Computed values

Task: estimate the DD-RSH-CAM result for substitutional Ca on the Ta site in anosovite-type Ta3N5 (Wyckoff position 4c, coordinated by 6 N at an average distance of 2.08 Å) (remark: this charge state isn't settled).
Answer: distance from the Ca atom to its nearest neighbour, N (charge +1) 2.35 Å, displacement of the Ca atom from the lattice site (charge +1) 0.31 Å, distance from the Ca atom to its nearest neighbour, N (charge -3) 2.19 Å and displacement of the Ca atom from the lattice site (charge -3) 0.01 Å